Formula & Space group & Case & Functional & Remark & Result \\
\hline
elementary step star-C4(ads) → CCC(ads) + C(ads) on the Al termination of RuAl(100) & - & star-C4: three bare carbon atoms around a fourth & RPBE//rev-vdW-DF2 & - & reaction barrier measured from the adsorbed reactant 0.19 eV \\
transition state for the gas-phase ligand-exchange reaction HfCl$_{4}$ + Al(C$_{2}$H$_{5}$)$_{3}$ → Hf(C$_{2}$H$_{5}$)Cl$_{3}$ + Al(C$_{2}$H$_{5}$)$_{2}$Cl & - & singlet path, step 2 of 2 & ωB97X-D3(BJ) & - & abs(ν$_{imag}$) 56 cm^-1; Hirshfeld charge of the first reactant fragment -0.11 e \\
indium gallium oxide (amorphous, 3 In per 1 Ga) & - & O atom (bonded to 2 In and 1 Ga at 1.89 to 2.15 Å), defect-free, quenched sample 1 & LAK on r²SCAN geometries & such values missed their lab check; a learned potential made the glass & ¹⁷O C_Q 3.57 MHz \\
gaseous CF3CHFCHF2⁺ & - & doublet, cation of: 1,1,1,2,3,3-hexafluoropropane & ωB97X-D3(BJ) & - & zero-point vibrational energy (ZPVE) 1.525 eV \\
Si-doped tetragonal Hf$_{0.5}$Zr$_{0.5}$O$_{2}$ (P42/nmc) with 6.25% of the cation sites substituted & - & clamped to the polar phase's (001) plane at +1% biaxial strain, in its own lowest orientation, one quasi-random Hf15Zr15Si2O64 cell & r²SCAN+rVV10 & the tetragonal cell is distorted, and is tetragonal only on average & crystal volume per cation-sublattice site 33.92 Å³; mean in-plane stress (tensile positive) 3.8 GPa \\
aniline adsorbed on bare β-Si3N4(0001) & - & coverage 0.67 per nm², intact & RPA+rSE@PBEsol//r²SCAN+rVV10 & not checked against measurements; the surface is metastable, as it has a lower form & adsorption energy E$_{ads}$ (negative = exothermic) -4.17 eV \\
an isolated pair of neutral Co and Sb atoms & - & lowest electronic state found, spin-unrestricted & scalar-relativistic Hartree-Fock & unlike r2SCAN's & N$_{α}$ − N$_{β}$ at R = 0.35 Å 4; N$_{α}$ − N$_{β}$ at R = 1.3 Å 4; N$_{α}$ − N$_{β}$ at R = 1.4 Å 4; N$_{α}$ − N$_{β}$ at R = 1.5 Å 4; N$_{α}$ − N$_{β}$ at R = 1.6 Å 4; N$_{α}$ − N$_{β}$ at R = 2.2 Å 2 \\
cassiterite (tin dioxide) & - & complex of an In-for-Sn substitution and an O monovacancy, charge +1, atom: In with 5 O at 2.05 to 2.13 Å, part of the defect & PBEsol ΔSCF on r²SCAN geometries & such values missed their lab check, which had only other elements & In 3d XPS chemical shift vs. In on the Sn site (q = -1) 1.21 eV \\
hexagonal ruthenium & P6$_{3}$/mmc, #194 & substrate-free layer, 0.64 nm thick, parallel to the (0001) plane, 3 atomic layers & DFT-r2SCAN & this method missed its lab check on elements' work functions & WF 4.96 eV \\
bare α-quartz SiO2(0001), closed by siloxane bridges & - & reaction HfCl4 → HfCl3* + Cl* (dissociative adsorption), 1.44 nm² cell & r²SCAN+rVV10 & may be largely strain & ΔZPE of reaction (separated reactants → product) -0.01 eV \\
cubic perovskite strontium titanate & - & Cu in an interstitial position & r²SCAN with HSE06 band edges & a lower state may be missing; such peaks were too low in GaN & peak photon energy emitted if electron capture by the +3 charge state is radiative 1.12 eV \\
process ReOF$_{3}$(g) + e⁻ → ReOF$_{2}$(g) + F⁺(g) + 2e⁻ & - & - & ωB97M-V//ωB97X-D3(BJ) & not checked against measurements & thermochemical reaction threshold ΔE(0 K) 21.46 eV \\